Computed values

Mg₂HgAl (#123)
functional: r²SCAN
magnetic moment per atom: 0.0 μB/atom

NdRh₃B (#221)
functional: r²SCAN
mass per unit volume: 10.18 g/cm3
formation energy ΔE_cp relative to the most competing phases: -47 meV atom⁻¹
DOS(E_F): 0.52 per eV per atom

PdCu2H2 (P-3m1)
functional: r²SCAN
volume: 9 A^3/atom

β-PbO₂ (#136)
functional: r2SCAN, for the best-conducting or the mean polarisation
photon energy at which the imaginary part of the interband dielectric function reaches 1 (highest-conductivity polarization or polarization average): 0.52 eV

TcIrPtBe (P4mm)
functional: r²SCAN
magnetic moment per atom: 0.0 μB/atom

MgIr₃B₄ (#176)
functional: r2SCAN+rVV10
mass per unit volume: 12.72 g/cm3
formation energy ΔE_cp relative to the most competing phases: 14 meV atom⁻¹
energy of cohesion: 6.55 eV per atom
DOS(E_F): 0.28 per eV per atom

La5LuF18 (P1)
functional: HSE
calculated band gap: 9.8 eV

Na₅H(OH)₄ (#8)
functional: r²SCAN
volume: 10 A^3/atom

SrNi₉P₅ (#194)
functional: r²SCAN
highest Γ-point phonon frequency without LO–TO splitting: 495 cm⁻¹
lowest optic-mode frequency ω_opt,min: 77 cm⁻¹
frequency of Sr vibrating in phase with its periodic images: 100 cm⁻¹

SrNiCuGe (#160)
functional: GGA-PBEsol
magnetic moment per atom: 0.0 μB/atom

Ti₂Ga₆SiC (#166)
functional: GGA-PBEsol
formation energy per atom: -0.2 eV per atom

SnBrF (Aem2)
functional: r2SCAN+rVV10
lowest optical phonon frequency ω_opt(Γ): 50 cm⁻¹
highest zone-centre phonon wavenumber with the longitudinal-optical (LO) correction: 397 cm⁻¹
lowest principal static relative permittivity: 13.16

LuSI (Pmmn)
functional: r2SCAN+D4
m*_DOS,e: 1.00 m0
minimum energy separation to the next conduction band for states near the CBM: 0.27 eV
smallest principal value of the conduction-band effective mass tensor: 0.34 m0
largest principal value of the conduction-band effective mass tensor: 2.72 m0
interband spacing to the next-higher band at the electron band edge: 0.39 eV
hole DOS mass: 0.77 m0

AgSbF₄ (#20)
functional: r2SCAN+rVV10
magnetic moment per atom: 0.0 μB/atom

LiI₃ (#132)
functional: r2SCAN+D4
magnetic moment per atom: 0.0 μB/atom

CaGaGeH (#156)
functional: GGA-PBE
magnetic moment per atom: 0.0 μB/atom